With r2SCAN+rVV10, we obtain for a (001)-oriented polar orthorhombic HfO2 film (space group Pca2_1) between two short-circuited RhAl(110) electrodes (8 cation planes thick, CsCl-type RhAl strained to fit the film, abrupt single-domain model, polarization counted from cubic fluorite, at the interface that the polarization points away from) (remark: not checked against measurements) an areal density of contacts from the film's Hf to the electrode's Rh of 8.9 per nm², a shortest length of contacts from the film's Hf to the electrode's Rh of 2.92 Å, a mean length of contacts from the film's Hf to the electrode's Rh of 3.20 Å, an areal density of contacts from the film's Hf to the electrode's Al of 7.6 per nm², a shortest length of contacts from the film's Hf to the electrode's Al of 2.94 Å and a mean length of contacts from the film's Hf to the electrode's Al of 3.15 Å.